First-principles data

DFT-r2SCAN predicts that ScMgAl2 (Fm-3m) has a density of 2.72 g/cm³, an energy above competing phases of 212 meV/atom, a cohesive energy of 3.42 eV/atom and a states at Fermi level of 0.50 per eV per atom.